Simulation summary

Task: estimate the GGA-PBEsol result for K2NaZnF6 (I4/m).
Answer: energy of formation -2.4 eV per atom

Task: estimate the AM05 result for V2Ru3Ir3 (P-6m2) (remark: doubtful: it includes the strain energy of another functional's geometry).
Answer: energy of formation -0.3 eV per atom